r2SCAN + spin-orbit coupling gives free carriers (electrons) in orthorhombic YSeS (Immm) (remark: The undoped crystal's own electrons and holes change the coefficient by 10 μV/K or more up to 10¹⁸ per cm³ at 600 K and up to 10¹⁹ at 900 K, and the second set's often at heavier doping and lower temperature too. Those values hang on the gap, and on giving electrons and holes the same relaxation time. r2SCAN usually makes a gap too narrow. HSE06 gives these bands a gap of 1.24 eV) a Seebeck coefficient at 600 K and a carrier concentration of 1e+18 cm⁻³ of -636 μV/K, a Seebeck coefficient at 600 K and a carrier concentration of 1e+19 cm⁻³ of -471 μV/K, a Seebeck coefficient at 600 K and a carrier concentration of 1e+20 cm⁻³ of -274 μV/K and a Seebeck coefficient at 600 K and a carrier concentration of 1e+21 cm⁻³ of -81 μV/K.
HSE06 + spin-orbit coupling gives electrons in HfSn2F8 (C2/m) a Seebeck coefficient at 600 K and a carrier concentration of 1e+18 cm⁻³ of -713 μV/K, a Seebeck coefficient at 600 K and a carrier concentration of 1e+19 cm⁻³ of -515 μV/K, a Seebeck coefficient at 600 K and a carrier concentration of 1e+20 cm⁻³ of -317 μV/K and a Seebeck coefficient at 600 K and a carrier concentration of 1e+21 cm⁻³ of -122 μV/K.
HSE06 + spin-orbit coupling predicts that holes in Rb2CrO4 (Pnma) (remark: The holes are so heavy that they may hop rather than move in bands, which the calculation assumes) has a Seebeck coefficient at 600 K and a carrier concentration of 1e+18 cm⁻³ of 848 μV/K, a Seebeck coefficient at 600 K and a carrier concentration of 1e+19 cm⁻³ of 649 μV/K, a Seebeck coefficient at 600 K and a carrier concentration of 1e+20 cm⁻³ of 451 μV/K and a Seebeck coefficient at 600 K and a carrier concentration of 1e+21 cm⁻³ of 253 μV/K.
HSE06 + spin-orbit coupling gives valence-band holes in tetragonal BeZnGe2As4 (I-4) a Seebeck coefficient at 600 K and a carrier concentration of 1e+18 cm⁻³ of 542 μV/K, a Seebeck coefficient at 600 K and a carrier concentration of 1e+19 cm⁻³ of 347 μV/K, a Seebeck coefficient at 600 K and a carrier concentration of 1e+20 cm⁻³ of 175 μV/K and a Seebeck coefficient at 600 K and a carrier concentration of 1e+21 cm⁻³ of 68 μV/K.
HSE06 + spin-orbit coupling gives free carriers (electrons) in trigonal La2GeI2 (P-3m1) a Seebeck coefficient at 600 K and a carrier concentration of 1e+18 cm⁻³ of -500 μV/K, a Seebeck coefficient at 600 K and a carrier concentration of 1e+19 cm⁻³ of -403 μV/K, a Seebeck coefficient at 600 K and a carrier concentration of 1e+20 cm⁻³ of -215 μV/K and a Seebeck coefficient at 600 K and a carrier concentration of 1e+21 cm⁻³ of -62 μV/K.
HSE06 + spin-orbit coupling predicts that free carriers (electrons) in monoclinic yttrium sesquichloride (Y2Cl3) (C2/m) has a Seebeck coefficient at 600 K and a carrier concentration of 1e+18 cm⁻³ of -732 μV/K, a Seebeck coefficient at 600 K and a carrier concentration of 1e+19 cm⁻³ of -534 μV/K, a Seebeck coefficient at 600 K and a carrier concentration of 1e+20 cm⁻³ of -339 μV/K and a Seebeck coefficient at 600 K and a carrier concentration of 1e+21 cm⁻³ of -159 μV/K.
HSE06 + spin-orbit coupling gives electrons in kyanite (Al2SiO5) (P-1) a Seebeck coefficient at 600 K and a carrier concentration of 1e+18 cm⁻³ of -469 μV/K, a Seebeck coefficient at 600 K and a carrier concentration of 1e+19 cm⁻³ of -274 μV/K and a Seebeck coefficient at 600 K and a carrier concentration of 1e+20 cm⁻³ of -106 μV/K.
HSE06 + spin-orbit coupling predicts that valence-band holes in monoclinic Ba2YCu5S6 (C2/m) has a Seebeck coefficient at 600 K and a carrier concentration of 1e+18 cm⁻³ of 617 μV/K, a Seebeck coefficient at 600 K and a carrier concentration of 1e+19 cm⁻³ of 420 μV/K, a Seebeck coefficient at 600 K and a carrier concentration of 1e+20 cm⁻³ of 234 μV/K and a Seebeck coefficient at 600 K and a carrier concentration of 1e+21 cm⁻³ of 94 μV/K.
HSE06 + spin-orbit coupling gives free carriers (electrons) in monoclinic SrCa5O6 (C2/m) a Seebeck coefficient at 600 K and a carrier concentration of 1e+18 cm⁻³ of -614 μV/K, a Seebeck coefficient at 600 K and a carrier concentration of 1e+19 cm⁻³ of -416 μV/K, a Seebeck coefficient at 600 K and a carrier concentration of 1e+20 cm⁻³ of -225 μV/K and a Seebeck coefficient at 600 K and a carrier concentration of 1e+21 cm⁻³ of -73 μV/K.
r2SCAN + spin-orbit coupling predicts that valence-band holes in tetragonal Zr2Pd2InBi (I-42d) (remark: The undoped crystal's own electrons and holes change the coefficient by 10 μV/K or more up to 10¹⁹ per cm³ at 600 K and up to 10²⁰ at 900 K, and the second set's often at heavier doping and lower temperature too. Those values, of which some even have their sign reversed, hang on the gap, and on giving electrons and holes the same relaxation time. HSE06 gives these bands a gap of 0.56 eV) has a Seebeck coefficient at 600 K and a carrier concentration of 1e+18 cm⁻³ of -6 μV/K, a Seebeck coefficient at 600 K and a carrier concentration of 1e+19 cm⁻³ of 421 μV/K, a Seebeck coefficient at 600 K and a carrier concentration of 1e+20 cm⁻³ of 294 μV/K and a Seebeck coefficient at 600 K and a carrier concentration of 1e+21 cm⁻³ of 124 μV/K.
HSE06 + spin-orbit coupling predicts that valence-band holes in orthorhombic Hg2BeTe3 (Cmc21) has a Seebeck coefficient at 600 K and a carrier concentration of 1e+18 cm⁻³ of 488 μV/K, a Seebeck coefficient at 600 K and a carrier concentration of 1e+19 cm⁻³ of 299 μV/K, a Seebeck coefficient at 600 K and a carrier concentration of 1e+20 cm⁻³ of 149 μV/K and a Seebeck coefficient at 600 K and a carrier concentration of 1e+21 cm⁻³ of 43 μV/K.
r2SCAN + spin-orbit coupling gives holes in 2H-YCuO2 (P63/mmc) a Seebeck coefficient at 600 K and a carrier concentration of 1e+18 cm⁻³ of 866 μV/K, a Seebeck coefficient at 600 K and a carrier concentration of 1e+19 cm⁻³ of 668 μV/K, a Seebeck coefficient at 600 K and a carrier concentration of 1e+20 cm⁻³ of 469 μV/K and a Seebeck coefficient at 600 K and a carrier concentration of 1e+21 cm⁻³ of 270 μV/K.